Task: estimate the HSE06 result for a neutral C interstitial (C(i)) in ordered Cd0.5Hg0.5C2N2S2 (space group P1, No. 1) (28-atom cell, chemical potentials of the pure elements) (remark: doubtful: it includes the strain energy of another functional's geometry).
Answer: formation enthalpy 2.7 eV

Q: What does SCAN+rVV10 give for neutral Ta on the Nb site (Ta(Nb)) (site 2 of 5) in ordered Ta0.125Nb0.875P (space group Amm2, No. 38) (32-atom cell, chemical potentials of the pure elements) (remark: doubtful: it includes the strain energy of another functional's geometry)?
A: The formation enthalpy is 0.3 eV.